## the reaction Ru(Me-amd)2* → Ru(Me-amd)* + Me-amd* on Ru(10-15), Me-amd: N,N'-dimethylacetamidinate
r2SCAN+rVV10//rev-vdW-DF2 results
remark: this method puts whole depositions too far uphill
reaction energy (each species adsorbed separately): -0.53 eV

## reaction H2* + F* → HF* + H* on Mo(110)
optB88-vdW//rev-vdW-DF2 results
remark: not checked against measurements
reaction energy (each species adsorbed separately): 0.74 eV